Computed values

amorphous-state AlOF, reaction AlI* + 2 F* → Al vacancy + AlF2I(g) at a top Al atom (originally bonded to 4 F and 2 O), in a rebuilt form of the surface, 1.39 nm² cell; rev-vdW-DF2//r2SCAN+rVV10 (remark: not checked against measurements; one site of one small amorphous model); energy change on desorption of the etch product 4.65 eV
LaF3 (0001), reaction La(py)2* + 3 F* → La vacancy + LaF3(py)2(g) (py = pyridine) at a top La atom (originally bonded to 9 F), 1.33 nm² cell; ωB97M-V//r2SCAN+rVV10 (remark: not checked against measurements; a state may be metastable); energy change on desorption of the etch product 5.43 eV
fluorinated α-Al2O3(0001), θ(F) = 10.2 nm⁻², reaction Al(PMe3)2* + 3 F* → Al vacancy + AlF3(PMe3)2(g) at a top Al atom (originally bonded to 3 F and 3 O), in a rebuilt form of the surface, 1.37 nm² cell; RPBE//r2SCAN+rVV10 (remark: not checked against measurements; a state may be metastable; the starting site has a lower form; the surface has many rebuilt forms, and lower ones may exist); energy change on desorption of the etch product 1.47 eV
CoCl2 (10-14), reaction Co(NMe3)* + 2 Cl* → Co vacancy + CoCl2(NMe3)(g) at a top Co atom (originally bonded to 5 Cl), 1.49 nm² cell; HSE06-D3(BJ)//r2SCAN+rVV10 (remark: not checked against measurements); energy change on desorption of the etch product 2.78 eV